First-principles data

## polar orthorhombic (space group No. 29) ZrO2 co-substituted with La (6.25% of cation sites) and Gd (6.25% of cation sites) plus compensating O-site vacancies (3.12% of O sites), zero stress, one Zr28La2Gd2O62 special quasirandom structure (SQS)
HSE06 results
remark: not checked against measurements; the polar phase is strongly distorted
a-axis lattice parameter: 5.270 angstrom
b-axis lattice parameter: 5.130 angstrom
c: 5.168 angstrom

## surface reaction CH3C(O)CHCCH2_ads → CH3CCHCCH2_ads + O_ads on Al3Sc(111), Al/Sc termination
optB88-vdW//rev-vdW-DF2 results
remark: the same calculation in rev-vdW-DF2 missed its lab check
reaction barrier measured from the adsorbed reactant: 0.56 eV
transition-state energy relative to the gas-phase reactant: -2.73 eV

## EtSH adsorbed on bare rutile TiO2(110), molecular adsorbate, areal density 0.87 nm⁻²
r2SCAN+rVV10 results
total Bader charge summed over the adsorbate atoms, net of nuclear charge: 0.13 e
vacuum level shift upon adsorption: -0.84 eV

## a-SiO2 with an OH site density of 4.1 sites/nm², reaction O-H* + MoCp2H2 → O-MoH(C5H5)2* + H2 (MoCp2H2 = bis(cyclopentadienyl)dihydridomolybdenum) at a full inhibitor layer of (dimethylamino)trimethylsilane (bound by SiMe3(NMe2) + H* → SiC3H9* + C2H7N; 2.8 per nm²), in-plane cell area 1.45 nm²
ωB97M-V//r2SCAN+rVV10 results
remark: not checked against measurements; from a constrained structure, not a true saddle; one patch of a glass that a learned potential made; the slab has a lower form
E_TS relative to the separated reactants: 3.00 eV
E_a from the adsorbed state: 3.71 eV
shift of the transition-state energy by the inhibitor, inhibited less uninhibited surface, each at its best site: 2.79 eV

## low-temperature Ni3Sn2, after r2SCAN structural relaxation, unit cell with b < a < c
HSE06 + Boltzmann transport with a constant relaxation time results
remark: the same calculation in r2SCAN missed its lab check on Hall coefficients for a constant mean free path
low-field ordinary Hall constant at 295 K for a field applied along the a direction (positive if hole-like): 0.939 ×10⁻¹⁰ m³/C
ordinary low-field Hall coefficient R_H for B ∥ b at 295 K (negative for electrons): 2.05 ×10⁻¹⁰ m³/C
low-field ordinary R_H (295 K, H ∥ c): -0.904 ×10⁻¹⁰ m³/C
295 K ordinary Hall coeff. (low field, avg. over directions, − for electrons, + for holes): 0.695 ×10⁻¹⁰ m³/C

## oxygen vacancy complexed with 2 H in the vicinity of the interface of amorphous Al2O3 with bixbyite-type In2O3(001), 2.4 Å from interface 1, on the bixbyite In2O3 side
TASK results
remark: one site in one model; the passivant doesn't stay bonded at the defect; a nearby site is lower; a lower state of another sort isn't counted; its depth differs with its charge; the same calculation in HSE06 missed its lab check
position of the +4/+2 defect level above the bixbyite In2O3 valence band maximum: 1.26 eV

## ZnEt2 adsorbed on bare W(110), molecular adsorbate, areal density 0.88 nm⁻²
r2SCAN+rVV10 results
remark: this method missed its lab check; at best metastable, as a reacted form is lower in r2SCAN+rVV10
adsorption energy E_ads (negative = exothermic): -2.23 eV

## gaseous Ag(hfac)(vtms), hfac: hexafluoroacetylacetonato, vtms: vinyltrimethylsilane
PBE0-D3(BJ) results
shortest Ag-O bond length (center to ligand): 2.193 angstrom
maximum Ag-O distance between the central atom and its ligands: 2.197 angstrom
shortest Ag-C bond length (center to ligand): 2.209 angstrom
maximum Ag-C distance between the central atom and its ligands: 2.212 angstrom
intrinsic atomic orbital (IAO) charge of the central Ag atom: 0.81 e
Bader charge of the central Ag atom: 0.66 e

## one Sb interstitial in porous carbon-doped oxide (SiCOH) with a methyl-to-Si ratio of 2/3, charge state -1, E_F at midgap, averaged over the lowest-energy site of each cell
r2SCAN+rVV10 on r2SCAN geometries results
remark: not checked against measurements; the glass is a bond-switching model
heat of solution relative to bulk Sb: 3.70 eV
E_sol (ref. free Sb atom): 0.91 eV

## hexagonal MoP (space group P-6m2), freestanding 0.8-nm-thick (0001)-oriented thin film, thickness 5 atomic layers, two Mo-terminated surfaces, plus an ordered top-side H adlayer, areal density 5.5 at./nm², T = 300 K, I ∥ [1-100]
PBEsol + non-self-consistent spin-orbit coupling on rescaled r2SCAN geometries results
remark: not checked against measurements; functionals differ widely on its moments
width-normalized ballistic conductance: 8.61 G₀/nm
Sharvin conductance per unit area: 0.845 ×10¹⁵ S/m²
specific ballistic conductance (G/A) divided by its bulk value: 1.36
conductivity normalised by its bulk value at the same constant τ: 0.534
ballistic conductance relative to the clean film along the same crystal direction: 0.828

## indium-doped wurtzite AlN (4.17% of cation sites), zero stress, one Al46In2N48 SQS supercell, best unconstrained minimum-energy path found for switching 48 f.u.
HSE06 on r2SCAN+rVV10 geometries results
calculated electronic band gap (at the transition state): 4.73 eV

## gaseous RuEt(CO)2, name: dicarbonyl(ethyl)ruthenium
binary-encounter-Bethe (BEB) theory on Hartree-Fock orbitals with an ωB97M-V threshold results
remark: not checked against measurements; Hartree-Fock's electronic state may differ from DFT's
total electron impact ionisation cross-section at 70 eV: 15.7 Å²
total electron impact ionisation cross-section at 100 eV: 15.7 Å²
total electron impact ionisation cross-section at 200 eV: 13.0 Å²
total electron impact ionisation cross-section at 500 eV: 7.94 Å²
total electron impact ionisation cross-section at 1000 eV: 4.89 Å²

## gas-phase reaction Al(N(CH3)2)2(dmap) → AlH(N(CH3)2)(dmap) + CH3NCH2, dmap: 1-dimethylamino-2-propoxide
PBE0-D3(BJ) results
ν_imag of the transition state (magnitude): 422 cm-1
C-H bond length in the transition state (breaking bond): 1.748 angstrom
Al-N bond length in the transition state (breaking bond): 2.062 angstrom
TS Al···H distance (bond formation): 1.749 angstrom

## wurtzite GaN with Sc on 41.7% of the cation sites, (0001) film at +1% biaxial strain, one quasi-random Ga28Sc20N48 cell, single domain
LDA results
remark: not checked against measurements
stiffness matrix element C11: 272 GPa
stiffness matrix element C12: 146 GPa
stiffness matrix element C13: 132 GPa
stiffness matrix element C33: 168 GPa
stiffness matrix element C44: 81 GPa

## amorphous In-Ga-Zn oxide (In:Ga:Zn = 1:3:2), O atom (neighbours Ga at 1.81 Å (which has 4 O), Ga at 1.82 Å (3 O), Zn at 1.99 Å (5 O); 2.82 Å from the defect) at an O vacancy (charge +1; the missing O was bonded to 2 Ga and 1 Zn; nearest metals Ga at 1.8 Å, Ga at 1.9 Å, Zn at 2.7 Å, Ga at 3.5 Å and Zn at 3.6 Å)
HSE06 on r2SCAN geometries results
remark: a learned potential made the glass; this form is never the stable one in HSE06
N_s↑ − N_s↓ in the atom's PAW sphere: 0.004 electrons
atomic p spin population (PAW sphere): 0.059 electrons

## cubic Ge (space group Fd-3m), relaxed (111)[11-2] shear, constant hydrostatic P = 4 GPa, stress and strain measured from the pressurized state
r²SCAN results
minimum eigenvalue of the acoustic tensor at 21% shear strain: 7.1 GPa

## reduced-density amorphous InGaZnO4 (ρ = 4.75 g cm⁻³), O atom (bonded to 1 In and 2 Ga; 3.05 Å from the defect) at interstitial H (charge -1; as H on metal; nearest metals Ga at 1.6 Å, In at 2.3 Å, Zn at 2.7 Å, Ga at 3.0 Å and Ga at 3.0 Å)
HSE06 on r2SCAN geometries results
remark: such values missed their lab check; a learned potential made the glass; usually not the lowest form at this charge; includes a lasting rearrangement of the glass
¹⁷O QCC (C_Q): 5.43 MHz

## pristine Co(0001), reaction Ru(EtCp)2 → C14H17Ru* + H* (by C-H scission; Ru(EtCp)2 = bis(ethylcyclopentadienyl)ruthenium) at a full inhibitor layer of 3-hexyne (bound by hexyne → C6H9* + ½ H2; 3.4 per nm²), less one molecule per cell,, 1.47 nm² slab cell, gas phase at 10 Pa
transition-state theory on optB88-vdW//r2SCAN+rVV10 results
remark: not checked against measurements; with estimated vibrations
Arrhenius activation energy referenced to the adsorbed state at 250 °C: 0.89 eV
log10(k/s⁻¹) from the adsorbed state at 250 °C: 4.6
common logarithm of the rate coefficient for the reverse process (per second) at 250 °C: 8.2
log10 of the reaction probability at 250 °C: -5.2

## gaseous SnFCl3, name: trichlorofluorotin
binary-encounter-Bethe (BEB) theory on Hartree-Fock orbitals with an ωB97M-V threshold results
remark: not checked against measurements
electron energy at the ionization cross section maximum: 77 eV

## the gas-phase dissociative ionization e⁻ + SbH2Me → SbH2 + CH3⁺ + 2 e⁻
CCSD(T)//ωB97X-D3(BJ) results
remark: not checked against measurements
thermodynamic threshold (T = 0 K): 12.16 eV

## amorphous gallium zinc oxide with an atomic Ga:Zn ratio of 1:5, O atom (bonded to 4 Zn; 3.60 Å from the defect) at interstitial H (charge -1; as H on metal; nearest metals Zn at 1.6 Å, Zn at 1.7 Å, Zn at 3.2 Å, Zn at 3.2 Å and Zn at 3.2 Å)
r²SCAN results
remark: not checked against measurements; a learned potential made the glass; usually not the lowest form at this charge; without the cell's charged background, about 0.2 eV higher per unit of positive charge; with the core hole its sign may differ
initial-state O 1s core-level shift (CLS) from the mean O binding energy in the defect-free film: 0.47 eV
initial-state O 1s core-level shift (CLS) from the same atom's binding energy in the pristine structure: 0.06 eV

## tetragonal CsCu4Se3 (space group P4/mmm), at the r2SCAN equilibrium geometry
HSE06 results
v_F (Fermi-surface average): 3.91 ×10⁵ m/s

## pristine Cu(111), reaction Ru(chd)(CO)3 → Ru(CO)3* + chd* (Ru(chd)(CO)3 = tricarbonyl(1,3-cyclohexadiene)ruthenium), in-plane cell area 0.88 nm²
r2SCAN+rVV10 results
remark: this method missed its lab check on barriers; a lower path may exist; crowded by its periodic images
E_TS relative to the separated reactants: -1.08 eV
greatest barrier out of a local minimum on the reaction path: 0.36 eV

## AlH3* dissociation to AlH2* + H* at the (110) surface of molybdenum
r2SCAN+rVV10//rev-vdW-DF2 results
remark: this method puts whole depositions too far uphill
energy of reaction with all species adsorbed separately: -0.28 eV